First-principles data

Formula  Symmetry  System  Method  Remark  Result
RbAu(SeO4)2  #12  -  DD-r2SCANH with spin-orbit coupling  -  computed energy band gap 4.70 eV
ZnInGeN3  #4  start: r²SCAN  GW (G₀W₀@r2SCAN)  -  computed energy band gap 1.97 eV
delta-NbNi3  -  -  DFT-r2SCAN  -  rms electron velocity at the Fermi level 2.93 10⁵ m/s; largest plasma frequency divided by the smallest 1.41
Cu2HgSe2  #115  -  r2SCAN+rVV10  -  V/N 21.2 A^3/atom
Li2GeS3  #12  -  DFT-r2SCAN  -  total magnetic moment per atom 0.00 μ_B/atom
CsSeCN  P4mm  -  r2SCAN+rVV10  -  density 3.37 g/cm³; signed distance to the hull of all other phases (positive above) 174 meV per atom; cohesive energy 4.42 eV atom⁻¹
NaPdPCl6  #2  -  r2SCAN+rVV10  -  formation enthalpy -1.12 eV atom⁻¹
MoNiP2  P63/mmc  -  DFT-r2SCAN  -  width of the photon-energy interval showing hyperbolic behaviour 0.00 eV; chroma C* 3; L* value 75; a* (redness/greenness) 2; b* -2; smallest eigenvalue of the plasma frequency tensor 3.34 eV
CaSb2O6  #150  -  DFT-r2SCAN  -  total magnetic moment per atom 0.00 μ_B/atom
LiCdIn  #187  -  DFT-r2SCAN  -  V/N 21.9 A^3/atom
rutile-type MgH2  -  -  DFT-r2SCAN  -  lattice thermal conductivity along the c axis at room temperature (BTE, r2SCAN) 47.70 W m⁻¹ K⁻¹
Hf5CN4  #166  -  r2SCAN, for the best-conducting or the mean polarisation  above a zero of ε1 at 3.10 eV that is too damped to count  lowest plasmon excitation energy (polarization-averaged or polarized along the best-conducting direction) 19.24 eV
Cd7Se6Cl2  #115  -  r2SCAN+rVV10  -  total magnetic moment per atom 0.00 μ_B/atom
defect chalcopyrite ZnGa2Te4  -  temperature: 300, bands: hse06, carriers: electrons, doping: 19  strained cells' stresses (r2SCAN+rVV10)  -  P-wave modulus M as provided to AMSET 68 GPa
cotunnite-type SrCl2  #62  gap: HSE06, wavelength: 589, thickness: 500  r2SCAN+rVV10  -  computed Kane energy at the minimum direct band gap 0.00 eV
anti-Ruddlesden-Popper Ba4Sb2O  -  -  r2SCAN+rVV10  -  total magnetic moment per atom 0.00 μ_B/atom
Li2MgF4  #65  -  DFT-r2SCAN  -  total magnetic moment per atom 0.00 μ_B/atom
LiBiO2  P21/m  -  r2SCAN+D4  -  total magnetic moment per atom 0.00 μ_B/atom
CaTl2P2  #194  -  DFT-r2SCAN  -  density 6.47 g/cm³; signed distance to the hull of all other phases (positive above) 115 meV per atom; cohesive energy 3.06 eV atom⁻¹; N(E_F) 0.04 per eV per atom
RbHI2  #140  -  DFT-HSE06  -  computed energy band gap 4.71 eV
K2BaSnS4  #8  -  DFT-r2SCAN  -  electronic dielectric permittivity ε_el (r2SCAN meta-GGA) 4.33
Bi2Br3Cl3  P3  -  DFT-HSE06  -  computed energy band gap 4.08 eV
Sr4As2O  #139  -  a calculation of effective masses (r2SCAN on HSE06's structure, without spin-orbit coupling)  -  hole effective mass in the lightest direction 0.80 m_e; effective hole mass m_h* along the direction of largest mass 1.62 m_e; splitting between the top two valence bands at the VBM 0.00 eV; smallest vertical gap to the next band up among states near the conduction band edge 0.60 eV; minimum energy spacing between the highest and second-highest valence bands near the band edge 0.00 eV; average effective mass of the heavier carrier (r2SCAN) 0.97 m_e
CuIrTe3  #160  -  DFT-PBE  -  density 8.34 g/cm³; signed distance to the hull of all other phases (positive above) 68 meV per atom; cohesive energy 3.75 eV atom⁻¹; N(E_F) 0.78 per eV per atom
Zn3WN4  Pmn21  temperature: 300  DFT-r2SCAN  -  lattice contribution to the thermal conductivity at room temperature, maximized over direction (Boltzmann equation, r2SCAN functional) 40.35 W m⁻¹ K⁻¹; direction-averaged phonon thermal conductivity of the isotopically pure crystal at room temperature from the Boltzmann transport equation with r2SCAN 42.15 W m⁻¹ K⁻¹; 4ph scattering rate Γ_4ph normalised by the total rate for heat-carrying modes at room temperature (BTE with r2SCAN force constants) 8 %; phonon mean free path at 50% cumulative lattice thermal conductivity at room temperature (BTE, r2SCAN) 200.7 nm
KIn(CO3)2  #60  -  DFT-r2SCAN  -  total magnetic moment per atom 0.00 μ_B/atom
YPt2Sn  P63/mmc  -  r2SCAN, from the optical spectrum  -  intraband plasma frequency 4.79 eV
SiTeS  #9  -  r2SCAN+rVV10  -  conduction-band effective mass 0.73 m_e
Au4Sn5  #160  -  r2SCAN+rVV10, for the best-conducting or the mean polarisation  -  lowest plasmon excitation energy (polarization-averaged or polarized along the best-conducting direction) 12.06 eV
LiCd2BrCl4  #160  -  r2SCAN+D4  -  minimum optical phonon frequency at q = 0 18 cm-1; highest Γ-point phonon frequency including LO–TO splitting 470 cm-1; smallest eigenvalue of the total (electronic + ionic) static dielectric tensor 7.12
ThMgAs2  #166  -  DFT-r2SCAN  -  formation enthalpy -1.16 eV atom⁻¹
Li2PbGeS4  I-42m  -  r2SCAN+rVV10  -  V/N 20.6 A^3/atom